When a Ga atom (bonded to 4 O; 3.90 Å from the defect) at interstitial H (charge +1; as a hydroxyl; nearest metals Zn at 2.5 Å, Zn at 2.6 Å, In at 2.7 Å, In at 3.0 Å and Zn at 3.3 Å) in amorphous In-Ga-Zn oxide (In:Ga:Zn = 5:1:6) is calculated with r2SCAN (remark: such values missed their lab check; a learned potential made the glass; the sign means little, as η is near 1), the C_Q (e²qQ/h) of ⁷¹Ga is 18.5 MHz and the η (EFG) is 0.92.

When the gas-phase oxidative addition Rh(EtCp) + NH3 → RhH(EtCp)(NH2) is calculated with transition-state theory with Eckart tunneling on r2SCAN-D4//ωB97X-D3(BJ) (remark: the same calculation in ωB97M-V missed its lab check on rates; needs a change of spin, so may be far slower; may be far slower at low pressure), the triplet-channel log₁₀[k_∞(100 °C)/(cm³ molecule⁻¹ s⁻¹)] is -9.6, the triplet-channel log₁₀[k_∞(200 °C)/(cm³ molecule⁻¹ s⁻¹)] is -10.3, the triplet-channel log₁₀[k_∞(300 °C)/(cm³ molecule⁻¹ s⁻¹)] is -10.8 and the triplet-channel log₁₀[k_∞(400 °C)/(cm³ molecule⁻¹ s⁻¹)] is -11.1.

When MoCl5 adsorbed on a full inhibitor layer of ethanol (bound by EtOH → C2H5O* + ½ H2; 6.7 per nm²) on clean TiN (100) facet (surface cell area 1.78 nm², p = 10 Pa) is calculated with transition-state theory on rev-vdW-DF2//r2SCAN+rVV10 (remark: not checked against measurements; each molecule is taken to wait as the bound ion; the adsorbed precursor is ionized, so this holds only at about one per cell; with estimated vibrations), the lg θ_eq for molecular adsorption at 400 °C, with no reactions considered is -4.6.

When an ordered monolayer of the silanetriol C7H10O3Si (O-H* + R-Si(OH)3 → O-Si(OH)2R* + H2O, R = benzyl) on α-cristobalite SiO2(101) surface with 4.9 single silanol groups per nm² is calculated with optB88-vdW on rev-vdW-DF2 geometries (remark: not checked against measurements; the silanes aren't cross-linked; a small difference, which magnifies errors), the differential reaction energy per molecule from 2.45 to 4.90 molecules/nm² (negative = favorable) is -1.0 eV.